α-Al2O3, O-site S, charge +1, spin 1/2, about C2 symmetry, nucleus: O with 4 Al at 1.87 to 2.00 Å, 2.67 Å from the atom with the most spin, mean of 2 alike by DD-PBE0 on HSE06 geometries (remark: this charge is never the stable one) → ¹⁷O Fermi contact term -8.54 MHz, anisotropic part b of the ¹⁷O hyperfine interaction (A∥ = a_iso + 2b) -6.52 MHz, ¹⁷O quadrupole coupling constant 2.59 MHz, Voronoi spin population of the atom 0.036 electrons
monoclinic HfO2 in P21/c, No. 14, Hf-site Sr complexed with O-site C, charge -1, spin 1/2, on the O site with 3 Hf at a mean 2.08 Å, about C1 symmetry, nucleus: O with 1 C at 1.47 Å and 3 Hf at 2.19 to 2.24 Å, 1.47 Å from the atom with the most spin by r2SCAN on HSE06 geometries (remark: in a test radical the isotropic part was over 25% off the all-electron value) → ¹⁷O Fermi contact term -20.5 MHz, anisotropic part b of the ¹⁷O hyperfine interaction (A∥ = a_iso + 2b) -10.6 MHz